First-principles data

Task: estimate the r²SCAN result for the (011̄3) face of trigonal Na₂In₃Bi₃ [P3m1, trigonal].
Answer: surface formation energy 0.4 J/m²

Task: estimate the r²SCAN result for the (301) face of tetragonal Ag₂HgMoS₄ [I4̄2m, tetragonal].
Answer: surface formation energy 0.1 J/m²